DFT results

When SrRh4Sn2 [P42/mnm] is calculated with DFT-r2SCAN, the formation energy is -0.46 eV/atom. When HgCo2S4 [Fd-3m] is calculated with DFT-r2SCAN, the formation energy is -0.42 eV/atom. We ran r2SCAN+U on Fe2V3O8 [Cmc2_1, orthorhombic] and found that its nearest neighbours (V–O) is 1.78 Å and its nearest neighbours (Fe–O) is 1.90 Å. When Zr6AgAs2 [P-62m] is calculated with DFT-r2SCAN, the states at the Fermi level is 0.73 per eV per atom. We ran r2SCAN+rVV10 shifted to the HSE06 gap on Cs4Zr3Se14 [C2/c] and found that its calculated onset above band gap is 0.01 eV, its onset of direct absorption at 10 per μm is 2.66 eV, its direct absorption at 589 nm is 0.00 per μm and its efficiency of an ideal solar cell 0.5 μm thick by direct absorption is 16.2 %. When Rb2F3 [Cmc2_1, orthorhombic] is calculated with DFT-r2SCAN, the mean electron effective mass is 9.60 m_e. When Pb2CdO2BrCl [Cm, monoclinic] is calculated with DFT-HSE06, the calculated band gap is 3.19 eV. When Li2Ba2SbAs [P-6m2] is calculated with r2SCAN with spin–orbit coupling, the valence split off energy is 0.47 eV, the valence spin splitting is 0.00 meV and the conduction spin splitting is 0.00 meV.